DFT results

[r2SCAN with semicore states] amorphous InZnO_x (In/Zn = 1/2), Zn atom (bonded to 4 O at 1.96 to 2.04 Å), pristine structure from quench run 6 (remark: such values missed their lab check; a learned potential made the glass): ⁶⁷Zn NMR quadrupolar coupling parameter C_Q = -6.7 MHz
[r2SCAN] amorphous Ga-Zn oxide (Ga:Zn = 1:5), Zn atom (bonded to 3 O; to 4 O without the defect; 1.77 Å from the defect) at an O vacancy (charge 0; the missing O was bonded to 4 Zn; nearest metals Zn at 1.3 Å, Zn at 1.7 Å, Zn at 1.8 Å, Zn at 2.9 Å and Zn at 3.5 Å) (remark: such values missed their lab check; a learned potential made the glass): ⁶⁷Zn NMR quadrupolar coupling parameter C_Q = -9.0 MHz, electric field gradient asymmetry parameter = 0.32